amorphous InGaZnO$_4$ cooled from the melt at 270 K/ps, O atom (bonded to 1 In and 2 Ga; 3.59 Å from the defect) at interstitial H (charge -1; as a hydroxyl; nearest metals Ga at 2.3 Å, Ga at 2.8 Å, In at 3.3 Å, In at 3.3 Å and In at 3.6 Å); HSE06 on r2SCAN geometries (remark: such values missed their lab check; a learned potential made the glass; metals trap two of the electrons, and in HSE06 such forms are almost never as stable as charge +1); ¹⁷O quadrupolar coupling constant C_Q: 4.84 MHz
H-covered InN(0001), reaction GaH(g) + H* → GaH2* (insertion in a surface bond) at a surface In atom, H on three top atoms in four, 1.30 nm² cell; r2SCAN+rVV10 (remark: not checked against measurements); adsorption energy of the reactant before it reacts (negative values mean binding): -2.64 eV; reaction energy from separated reactants to product: -1.70 eV
single Ru atom adsorbed on a pseudomorphic Pt bilayer on Ir(111); GGA-PBEsol (remark: the same calculation in r2SCAN+rVV10 missed its lab check on metal adatoms; the added element's arrangement is assumed); E$_{ads}$ (vs. isolated atom, negative = bound): -4.819 eV
CH$_3$O adsorbed on Al-terminated γ-TiAl(110), 1.37 nm² surface supercell; RPBE//rev-vdW-DF2 (remark: not checked against measurements; at best metastable in rev-vdW-DF2; may be far too high, as forms that rebuild the surface were set aside); average formation energy ΔE$_{form}$ per adsorbed species at 17.5 adsorbates/nm², with gaseous CH$_4$, H$_2$O and H$_2$ as references: 2.65 eV
initially bare Si(100), with buckled dimers (p(2×2)), after adsorbing 6.8 HBr per nm², removal of one surface atom as SiBr4(g), 1.18 nm² cell; HSE06//r2SCAN+rVV10 (remark: not checked against measurements; a rebuilt layer, which a real surface needn't reach; an upper bound); ΔE$_{removal}$ at the most favorable site found, with any ligands drawn from the surface: 2.03 eV
GaF$_3$(01-12) at its fivefold site, reaction Ga* + 3 F* + 2 SiI4(g) → Ga vacancy + GaFI2(g) + 2 SiFI3(g) at a top Ga atom (originally bonded to 5 F), surface unit cell of 2.01 nm²; RPBE//r2SCAN+rVV10 (remark: r2SCAN+rVV10 missed its lab check on which materials etch); overall reaction energy per atom removed: 0.13 eV
amorphous indium gallium zinc oxide with an atomic ratio of In:Ga:Zn = 1:3:2, H atom (neighbours In at 1.82 Å (which has 3 O), In at 1.99 Å (4 O); nearest O at 2.60 and 2.64 Å) at an O vacancy holding one H (charge +1; as H on metal; the missing O was bonded to 2 In, 1 Ga and 1 Zn; nearest metals In at 2.1 Å, In at 2.2 Å, Ga at 2.2 Å, Zn at 2.6 Å and Zn at 3.6 Å); r²SCAN (remark: such values missed their lab check, which had only other elements; a learned potential made the glass); ²H quadrupole coupling constant C_Q: 0.057 MHz; electric-field-gradient (EFG) asymmetry η: 0.32
monoclinic hafnium dioxide, native O interstitial (O$_{i}$), spin magnetic moments of 1 and 0 μB in charge states +1 and 0, respectively; HSE (remark: from an extrapolated curve; such values missed their lab check); energy released on relaxing charge state +1 from the equilibrium geometry of charge state 0 to its own: 1.27 eV